{"formula": "isolated neutral K–Kr atom pair", "case": "lowest potential curve found, separated-atom asymptote set to zero", "xc": "scalar-relativistic r2SCAN", "remark": "not checked against measurements", "interaction energy (3.25 Å apart) [eV]": 0.098, "interaction energy (3.5 Å apart) [eV]": 0.052}
{"formula": "an isolated pair of neutral C and P atoms", "case": "lowest electronic state found, relative to the separate atoms", "xc": "scalar-relativistic LDA", "remark": "not checked against measurements", "interaction energy (0.3 Å apart) [eV]": 965.2, "interaction energy (0.35 Å apart) [eV]": 668.5, "interaction energy (0.4 Å apart) [eV]": 473.2, "interaction energy (0.45 Å apart) [eV]": 342.7, "interaction energy (0.5 Å apart) [eV]": 253.9, "interaction energy (0.6 Å apart) [eV]": 148.8}
{"formula": "isolated neutral Y–Zr atom pair", "case": "lowest potential curve found, separated-atom asymptote set to zero", "xc": "scalar-relativistic LDA", "remark": "not checked against measurements", "interaction energy (1.3 Å apart) [eV]": 52.28, "interaction energy (1.4 Å apart) [eV]": 32.78, "interaction energy (1.5 Å apart) [eV]": 19.91, "interaction energy (1.6 Å apart) [eV]": 11.28, "interaction energy (1.8 Å apart) [eV]": 1.857, "interaction energy (2 Å apart) [eV]": -1.673}
{"formula": "isolated neutral O–Ar atom pair", "case": "lowest potential curve found, separated-atom asymptote set to zero", "xc": "scalar-relativistic ωB97M-V", "remark": "not checked against measurements", "interaction energy (1.4 Å apart) [eV]": 3.105, "interaction energy (1.5 Å apart) [eV]": 2.247, "interaction energy (1.6 Å apart) [eV]": 1.827, "interaction energy (1.8 Å apart) [eV]": 1.636, "interaction energy (2 Å apart) [eV]": 0.970, "interaction energy (2.2 Å apart) [eV]": 0.433}
{"formula": "isolated neutral Y–Pt atom pair", "case": "lowest potential curve found, separated-atom asymptote set to zero", "xc": "scalar-relativistic MP2", "remark": "not checked against measurements; lacks spin-orbit coupling, which matters here", "interaction energy (1.8 Å apart) [eV]": -1.633, "interaction energy (2 Å apart) [eV]": -5.217}
{"formula": "isolated neutral Zn–Hf atom pair", "case": "lowest potential curve found, separated-atom asymptote set to zero", "xc": "scalar-relativistic r2SCAN", "remark": "not checked against measurements; lacks spin-orbit coupling, which matters here", "interaction energy (1.6 Å apart) [eV]": 11.75, "interaction energy (1.8 Å apart) [eV]": 5.241, "interaction energy (2 Å apart) [eV]": 2.148, "interaction energy (2.2 Å apart) [eV]": 0.562, "interaction energy (2.4 Å apart) [eV]": -0.146, "interaction energy (2.6 Å apart) [eV]": -0.408}
{"formula": "isolated neutral Rh–Au atom pair", "case": "lowest potential curve found, separated-atom asymptote set to zero", "xc": "scalar-relativistic LDA", "remark": "not checked against measurements", "interaction energy (0.9 Å apart) [eV]": 431.7, "interaction energy (1 Å apart) [eV]": 264.4, "interaction energy (1.1 Å apart) [eV]": 165.5, "interaction energy (1.2 Å apart) [eV]": 105.1, "interaction energy (1.3 Å apart) [eV]": 66.36, "interaction energy (1.4 Å apart) [eV]": 41.32}
{"formula": "isolated neutral I–Hf atom pair", "case": "lowest potential curve found, separated-atom asymptote set to zero", "xc": "scalar-relativistic CCSD(T)", "remark": "not checked against measurements; lacks spin-orbit coupling, which matters here; less sure, as one determinant describes the pair poorly", "interaction energy (2 Å apart) [eV]": 2.438, "interaction energy (2.2 Å apart) [eV]": -1.433, "interaction energy (2.4 Å apart) [eV]": -3.105}
{"formula": "isolated neutral Y–Re atom pair", "case": "lowest potential curve found, separated-atom asymptote set to zero", "xc": "scalar-relativistic Hartree-Fock", "remark": "not checked against measurements; lacks spin-orbit coupling, which matters here", "interaction energy (1.8 Å apart) [eV]": 6.862, "interaction energy (2 Å apart) [eV]": 3.286, "interaction energy (2.2 Å apart) [eV]": 1.668}
{"formula": "isolated neutral Al–Ag atom pair", "case": "lowest potential curve found, separated-atom asymptote set to zero", "xc": "scalar-relativistic CCSD(T)", "remark": "not checked against measurements", "interaction energy (1.8 Å apart) [eV]": 1.087, "interaction energy (2 Å apart) [eV]": -0.951, "interaction energy (2.2 Å apart) [eV]": -1.801}
{"formula": "isolated neutral Rh–Lu atom pair", "case": "lowest potential curve found, separated-atom asymptote set to zero", "xc": "scalar-relativistic PBE0", "remark": "not checked against measurements", "interaction energy (1.4 Å apart) [eV]": 24.42, "interaction energy (1.5 Å apart) [eV]": 12.50, "interaction energy (1.6 Å apart) [eV]": 5.156, "interaction energy (1.8 Å apart) [eV]": -1.901, "interaction energy (2 Å apart) [eV]": -4.085}
{"formula": "an isolated pair of neutral Au and Pb atoms", "case": "lowest electronic state found, relative to the separate atoms", "xc": "scalar-relativistic LDA", "remark": "not checked against measurements", "interaction energy (0.45 Å apart) [eV]": 8349.2, "interaction energy (0.5 Å apart) [eV]": 5821.6, "interaction energy (0.6 Å apart) [eV]": 3077.5, "interaction energy (0.7 Å apart) [eV]": 1747.4, "interaction energy (0.8 Å apart) [eV]": 1032.5, "interaction energy (0.9 Å apart) [eV]": 631.2}
{"formula": "isolated neutral He–Rh atom pair", "case": "lowest potential curve found, separated-atom asymptote set to zero", "xc": "scalar-relativistic Hartree-Fock", "remark": "not checked against measurements", "interaction energy (2.2 Å apart) [eV]": 0.328, "interaction energy (2.4 Å apart) [eV]": 0.226, "interaction energy (2.6 Å apart) [eV]": 0.155, "interaction energy (2.8 Å apart) [eV]": 0.106}
{"formula": "isolated neutral Cd–La atom pair", "case": "lowest potential curve found, separated-atom asymptote set to zero", "xc": "scalar-relativistic MP2", "remark": "not checked against measurements", "interaction energy (3 Å apart) [eV]": -0.076}
{"formula": "isolated neutral Ne–Nb atom pair", "case": "lowest potential curve found, separated-atom asymptote set to zero", "xc": "scalar-relativistic MP2", "remark": "not checked against measurements", "interaction energy (0.3 Å apart) [eV]": 3179.6, "interaction energy (0.35 Å apart) [eV]": 2166.3, "interaction energy (0.4 Å apart) [eV]": 1537.6, "interaction energy (0.45 Å apart) [eV]": 1128.2, "interaction energy (0.5 Å apart) [eV]": 843.2, "interaction energy (0.6 Å apart) [eV]": 471.5}
{"formula": "an isolated pair of neutral Ru and Hg atoms", "case": "lowest electronic state found, relative to the separate atoms", "xc": "scalar-relativistic LDA", "remark": "not checked against measurements", "interaction energy (0.9 Å apart) [eV]": 441.5, "interaction energy (1 Å apart) [eV]": 273.5, "interaction energy (1.1 Å apart) [eV]": 174.0, "interaction energy (1.2 Å apart) [eV]": 112.7, "interaction energy (1.3 Å apart) [eV]": 73.37, "interaction energy (1.4 Å apart) [eV]": 47.80}